{"formula": "CsKS₃", "sg": "Cmc2₁", "xc": "PBEsol+D3", "CBM effective mass [mₑ]": 0.65}
{"formula": "tin monoxide", "sg": "Pmn2₁", "xc": "DFT-LDA", "CBM effective mass [mₑ]": 0.33}